Task: estimate the GGA-PBEsol result for TeY₅ (space group #123).
Answer: electronic density of states near the Fermi level (within about 0.2 eV) 1.387 states/eV per atom, isotropic shear modulus μ (Hill approximation) 25.34 GPa, aggregate Young's modulus Y (VRH) 64.54 GPa, c11 91.94 GPa, c12 26.65 GPa and c13 38.99 GPa

Q: What does HSE give for GaInSeTi₆ (space group #216)?
A: The average volume per atom is 18.1 Å³/atom.

Task: estimate the GGA-PBEsol result for Al₅Co₂ (space group #194).
Answer: electronic density of states near the Fermi level (within about 0.4 eV) 0.285 states/eV per atom

Q: What does r²SCAN give for the Cs₂H₆Si (110) surface (space group #225) (5.9-Å-thick slab)?
A: The surface energy is 0.20 J m-2.

Q: What does r²SCAN give for Ge substituting for Ga in Cu2InGaTe4 (space group I-42m) (1 in 4)?
A: The a is 6.165 Å, the c-axis lattice parameter is 12.22 Å, the mean distance between the dopant and its 4 nearest neighbours is 2.753 Å and the relative variation of the volume per atom is 0.883 %.

Task: estimate the BEEF-vdW result for a two-dimensional crystal of S₈TaZr₃ (space group #166) (1-layer-thick film).
Answer: electron work function 5.53 eV

Task: estimate the r²SCAN result for Rh substituting for Co in TaCoCuAl (space group F-43m) (1 in 8).
Answer: ΔE_sub -0.86 eV

Q: What does r²SCAN give for the Hg₂Se₂Te₃Zn₃ (112̄0) surface (space group #160) (6.5-Å-thick slab)?
A: The calculated band gap is 1.43 eV.